Simulation summary

compound; symmetry; method; result
LaZn4; Cmcm, orthorhombic; r2SCAN meta-GGA; "mean Bader effective charge Q_B of La 1.50 e; mean Bader effective charge Q_B of Zn -0.38 e"
C7H7AgO3S; P21/c, monoclinic; r2SCAN+rVV10; "mean Bader effective charge Q_B of Ag 0.76 e; mean Bader effective charge Q_B of H 0.05 e; mean Bader effective charge Q_B of C -0.05 e; mean Bader effective charge Q_B of O -1.38 e; mean Bader effective charge Q_B of S 3.34 e"
Y2In3Ga3; Pmmm; r2SCAN meta-GGA; "mean Bader effective charge Q_B of Y 1.48 e; mean Bader effective charge Q_B of In -0.38 e; mean Bader effective charge Q_B of Ga -0.61 e"
C14H12N2O5S; P21, monoclinic; r2SCAN+rVV10; "mean Bader effective charge Q_B of C 0.10 e; mean Bader effective charge Q_B of H 0.12 e; mean Bader effective charge Q_B of O -0.99 e; mean Bader effective charge Q_B of N -0.51 e; mean Bader effective charge Q_B of S 3.12 e"
BiLa4Sn2; I-42d, tetragonal; r2SCAN meta-GGA; "mean Bader effective charge Q_B of La 1.34 e; mean Bader effective charge Q_B of Sn -1.86 e; mean Bader effective charge Q_B of Bi -1.65 e"
HfIr3Sc2; Cmmm, orthorhombic; r2SCAN meta-GGA; "mean Bader effective charge Q_B of Sc 1.64 e; mean Bader effective charge Q_B of Hf 1.80 e; mean Bader effective charge Q_B of Ir -1.69 e"
MgO16W4Zn3; P2, monoclinic; r2SCAN meta-GGA; "mean Bader effective charge Q_B of Mg 1.78 e; mean Bader effective charge Q_B of Zn 1.46 e; mean Bader effective charge Q_B of W 3.12 e; mean Bader effective charge Q_B of O -1.16 e"
BiCoTeO6; P-31c; r2SCAN+U; "mean Bader effective charge Q_B of Bi 2.14 e; mean Bader effective charge Q_B of Co 1.54 e; mean Bader effective charge Q_B of Te 3.40 e; mean Bader effective charge Q_B of O -1.18 e"
Al11IrMg17; Cm, monoclinic; r2SCAN meta-GGA; "mean Bader effective charge Q_B of Mg 1.41 e; mean Bader effective charge Q_B of Ir -5.27 e; mean Bader effective charge Q_B of Al -1.70 e"
H6Mg2Ra; P4/mmm, tetragonal; r2SCAN meta-GGA; "mean Bader effective charge Q_B of Ra 1.42 e; mean Bader effective charge Q_B of Mg 1.67 e; mean Bader effective charge Q_B of H -0.79 e"
CsO4Rb2U; C2/m, monoclinic; r2SCAN+U; "mean Bader effective charge Q_B of Cs 0.81 e; mean Bader effective charge Q_B of Rb 0.82 e; mean Bader effective charge Q_B of U 2.72 e; mean Bader effective charge Q_B of O -1.29 e"
MgNi2; P63/mmc, hexagonal; r2SCAN meta-GGA; "mean Bader effective charge Q_B of Mg 1.59 e; mean Bader effective charge Q_B of Ni -0.79 e"
F6MoSrTl; P-31c, trigonal; r2SCAN+U; "mean Bader effective charge Q_B of Tl 0.91 e; mean Bader effective charge Q_B of Sr 1.74 e; mean Bader effective charge Q_B of Mo 2.15 e; mean Bader effective charge Q_B of F -0.80 e"
Br10CoLu6; P-1, triclinic; r2SCAN+rVV10; "mean Bader effective charge Q_B of Lu 1.70 e; mean Bader effective charge Q_B of Co -2.81 e; mean Bader effective charge Q_B of Br -0.74 e"
AsCoNiO6; P-31c, trigonal; r2SCAN+U; "mean Bader effective charge Q_B of Ni 1.48 e; mean Bader effective charge Q_B of Co 1.70 e; mean Bader effective charge Q_B of As 2.89 e; mean Bader effective charge Q_B of O -1.01 e"
Pt2ScSn; Pmmn, orthorhombic; r2SCAN meta-GGA; "mean Bader effective charge Q_B of Sc 1.65 e; mean Bader effective charge Q_B of Pt -1.11 e; mean Bader effective charge Q_B of Sn 0.57 e"
Cr3Mn3Te8; R-3m, rhombohedral; r2SCAN+rVV10; "mean Bader effective charge Q_B of Mn 0.96 e; mean Bader effective charge Q_B of Cr 1.03 e; mean Bader effective charge Q_B of Te -0.75 e"
CuFNbO3; P-1, triclinic; r2SCAN meta-GGA; "mean Bader effective charge Q_B of Cu 1.31 e; mean Bader effective charge Q_B of Nb 2.86 e; mean Bader effective charge Q_B of O -1.14 e; mean Bader effective charge Q_B of F -0.75 e"
BiAlO3; Pmc21; r2SCAN meta-GGA; "mean Bader effective charge Q_B of Bi 1.94 e; mean Bader effective charge Q_B of Al 2.59 e; mean Bader effective charge Q_B of O -1.51 e"
AsPtS2Y4; P2/m, monoclinic; r2SCAN meta-GGA; "mean Bader effective charge Q_B of Y 1.80 e; mean Bader effective charge Q_B of Pt -2.14 e; mean Bader effective charge Q_B of As -1.90 e; mean Bader effective charge Q_B of S -1.59 e"
Ag2Te4Tl2U; C2/m, monoclinic; r2SCAN+rVV10; "mean Bader effective charge Q_B of Tl 0.50 e; mean Bader effective charge Q_B of Ag 0.08 e; mean Bader effective charge Q_B of U 1.75 e; mean Bader effective charge Q_B of Te -0.73 e"
MnS8Ti4; P-3m1, trigonal; r2SCAN+rVV10; "mean Bader effective charge Q_B of Mn 1.16 e; mean Bader effective charge Q_B of Ti 1.79 e; mean Bader effective charge Q_B of S -1.04 e"
RhTaTi3; C2/m, monoclinic; r2SCAN meta-GGA; "mean Bader effective charge Q_B of Ti 0.93 e; mean Bader effective charge Q_B of Ta -1.05 e; mean Bader effective charge Q_B of Rh -1.73 e"
MgO10Si4Sn; P4/ncc, tetragonal; r2SCAN meta-GGA; "mean Bader effective charge Q_B of Mg 1.78 e; mean Bader effective charge Q_B of Sn 1.47 e; mean Bader effective charge Q_B of Si 3.35 e; mean Bader effective charge Q_B of O -1.67 e"
Ba3Pt2In3; Cmcm; r2SCAN meta-GGA; "mean Bader effective charge Q_B of Ba 1.18 e; mean Bader effective charge Q_B of Pt -1.46 e; mean Bader effective charge Q_B of In -0.21 e"
Ge6Nb2Ta; C222, orthorhombic; r2SCAN meta-GGA; "mean Bader effective charge Q_B of Ta 1.02 e; mean Bader effective charge Q_B of Nb 0.97 e; mean Bader effective charge Q_B of Ge -0.49 e"
NbPd2Pt; Pmmn, orthorhombic; r2SCAN meta-GGA; "mean Bader effective charge Q_B of Nb 1.58 e; mean Bader effective charge Q_B of Pd -0.37 e; mean Bader effective charge Q_B of Pt -0.84 e"
LaNiSb; P-6m2; r2SCAN meta-GGA; "mean Bader effective charge Q_B of La 1.54 e; mean Bader effective charge Q_B of Ni -0.58 e; mean Bader effective charge Q_B of Sb -0.97 e"
AsLiOTh; P4/nmm, tetragonal; r2SCAN meta-GGA; "mean Bader effective charge Q_B of Li 0.85 e; mean Bader effective charge Q_B of Th 2.45 e; mean Bader effective charge Q_B of As -1.93 e; mean Bader effective charge Q_B of O -1.37 e"
Eu2GeSe4; P21, monoclinic; r2SCAN+rVV10; "mean Bader effective charge Q_B of Eu 1.49 e; mean Bader effective charge Q_B of Ge 0.97 e; mean Bader effective charge Q_B of Se -0.99 e"
BaAlF5; P21/c; r2SCAN meta-GGA; "mean Bader effective charge Q_B of Ba 1.77 e; mean Bader effective charge Q_B of Al 2.64 e; mean Bader effective charge Q_B of F -0.88 e"
AlNi9Ta2; P4/mmm, tetragonal; r2SCAN meta-GGA; "mean Bader effective charge Q_B of Ta 1.36 e; mean Bader effective charge Q_B of Ni -0.52 e; mean Bader effective charge Q_B of Al 1.92 e"